DFT results

Q: What does r2SCAN meta-GGA give for the recoil ejection of O from the surface of fluorinated bixbyite In2O3(111), 3.4 bridge-bonded F per nm² (θ = 50° from the outward normal, φ random over open azimuths, O with 3 O-In surface bonds sitting 0.63 Å beneath the highest atom, 1.78 nm² cell, T = 0 K)?
A: The mean d_O-In to the surface prior to the kick is 2.13 angstrom, the QTAIM charge of the kicked O atom prior to the kick is -1.21 e and the avg. Bader charge (bonded In neighbors, pre-kick) is 1.93 e.